Simulation summary

PW91 run on LaYS2 in #123 (remark: doubtful: it includes the strain energy of another functional's geometry) finished: energy of mixing ΔE_mix (reference states: LaS and YS, both in space group Fm-3m) = 46.63 meV/atom